* MoF₆* on B-precovered Mo(110), 23.2 B nm⁻², supercell area of 1.12 nm²: rev-vdW-DF2 (remark: this method missed its lab check on clean surfaces) E_ad (negative = bound) -0.83 eV, change in adsorbate binding energy from the clean surface (positive = weakened, negative = strengthened) 1.76 eV
* wurtzite aluminum nitride, pair made of an Al-site vacancy and a substitutional Sc impurity at the Al site, 0 charge state, S = 3/2, symmetry close to Cs: DD-PBE0 on HSE06 geometries total aluminum spin population 0.02 electrons, total nitrogen spin population 2.99 electrons, total scandium spin population -0.01 electrons